Calculated properties

monoclinic aluminum niobate (110) covered by half-Heusler TaRuSb(110) was studied in r2SCAN+rVV10, where its work of separation equals 1.52 J m-2, its shortest interatomic distance across the interface equals 1.96 Å and its interfacial dipole equals -0.05 eV.